Calculated properties

Task: estimate the PBE0-D3(BJ)//ωB97X-D3(BJ) result for the formation of the IrCl₃⁺/Br⁻ ion pair in electron collisions with free IrCl₃Br molecules (remark: not checked against measurements; a ground state's spin is unsure).
Answer: reaction threshold energy from thermochemistry at 0 K 8.00 eV